Calculated properties

| Crystal | System | Theory | Remark | Core-level Rh 3d5/2 binding energy (from the Fermi level, calibrated to one measured line) [eV] | Core-level Rh 3d5/2 binding-energy shift (relative to the substrate's own line) [eV] |
|---|---|---|---|---|---|
| clean Rh(111) | surface Rh atom (bonded to 9 Rh, and to Al of the adsorbate; level with the adsorbate-free surface's top heavy atom) beside intact adsorbed AlCl3, adsorbate coverage of 1.01 per nm² | RPBE ΔSCF on r²SCAN+rVV10 geometries | its lab check passed, but had no case like this; at best metastable, as a reacted form is lower | 306.82 | -0.40 |